Calculated properties

Ba₂Bi₂CuMgF₁₄ [C2/c] by r2SCAN meta-GGA → spontaneous magnetization 0.038 T
C₁₂H₁₂Cl₂CuN₈O₈ [C2/m] by r2SCAN+rVV10 → spontaneous magnetization 0.027 T
K2Mn3O7 [P-1] by r2SCAN+U → spontaneous magnetization 0.67 T
Y₅Al₂Sn [I4/mcm] by r2SCAN meta-GGA → spontaneous magnetization 0.038 T, spin polarization of the density of states at the Fermi level 2 %